Calculated properties

DD-RSH-CAM predicts that the Cd(Si) defect in zinc-blende GeSi has a distance from the Cd atom to its nearest neighbour, Ge (charge -2) of 2.49 Å and a displacement of the Cd atom from the lattice site (charge -2) of 0.01 Å.